Simulation summary

PET-MAD-S 1.6 (machine-learned potential) run on AuIn2Sb2 [P-1], neutral Au-on-In antisite, 30-atom cell, from the pure elements finished: formation energy E_f = 0.18 eV
PBEsol run on C2Nb4PS [P-6m2], Vac(S)⁰ defect, 32-atom supercell at +2.4% equibiaxial strain parallel to (0001), pure elements as reservoirs (remark: doubtful: it includes the strain energy of another functional's geometry) finished: formation energy E_f = 2.89 eV
r2SCAN+D3(BJ) run on Cu3In2AlO6 [C2/m], neutral O vacancy (next to 1 Al and 1 Cu), 36-atom cell, from the pure elements finished: formation energy E_f = 4.42 eV
PBEsol run on Ta3WMo2 [Amm2], neutral W-on-Ta antisite (next to 4 Mo, 6 Ta and 4 W), 24-atom cell, from the pure elements finished: formation energy E_f = 0.00 eV
PBE run on NbO4Y [P21], Vac(O)⁰ defect (next to 2 Nb, 4 O and 2 Y), 24-atom cell, μi = μi(pure element) (remark: doubtful: it includes the strain energy of another functional's geometry) finished: formation energy E_f = 4.95 eV
PBEsol run on Ag3Li [P63/mmc], Vac(Li)⁰ defect, (0001) biaxial strain ε = +3%, 24-atom cell, Ag-rich limit finished: formation energy E_f = 1.16 eV
PET-OMAD-S (machine-learned potential) run on ordered Ge0.125Si0.875 [I-42m], Vac(Si)⁰ defect (site 1 of 3), in the germanium-rich limit, using a cell of 32 atoms finished: formation energy E_f = 3.28 eV
LDA run on GeMg2O6Ti [R3], Mg(Ti)⁰ defect, 40-atom cell, μi = μi(pure element) (remark: doubtful: it includes the strain energy of another functional's geometry) finished: formation energy E_f = 7.07 eV
PBEsol+D3 run on ordered InP0.75Sb0.25 [Amm2], Vac(In)⁰ defect (next to 3 P and 1 Sb), 32-atom cell, μi = μi(pure element) (remark: doubtful: it includes the strain energy of another functional's geometry) finished: formation energy E_f = 1.85 eV
PBE run on Ga4AlAs5 [Cm], neutral As vacancy (site 5 of 5), 30-atom cell, from the pure elements finished: formation energy E_f = 3.33 eV
MACE-MPA-0 (machine-learned potential) run on CoNiPt2Si4 [Pm], Vac(Si)⁰ defect (site 2 of 4), 32-atom cell, μi = μi(pure element) finished: formation energy E_f = 2.09 eV
PET-OMat-S (machine-learned potential) run on NbMoS2Se2 [P3m1], neutral S-on-Mo antisite, 24-atom cell, from the pure elements (remark: doubtful: it includes the strain energy of another functional's geometry) finished: formation energy E_f = 5.59 eV
PBEsol run on ordered Mg0.5Cd0.5Te [P3m1], Cd(Mg)⁰ defect, 36-atom cell, μi = μi(pure element) finished: formation energy E_f = 0.90 eV
PBE run on ZnSiN2 [P3m1], neutral Zn vacancy, 36-atom cell, from the pure elements finished: formation energy E_f = 3.05 eV
LAK run on Al2LaO6Y [Imm2], Al(Y)⁰ defect, 40-atom cell, μi = μi(pure element) (remark: doubtful: it includes the strain energy of another functional's geometry) finished: formation energy E_f = 4.40 eV
PBE+D3(BJ) run on HfSSe [P2/m], neutral S-on-Se antisite, 24-atom cell, from the pure elements finished: formation energy E_f = -0.55 eV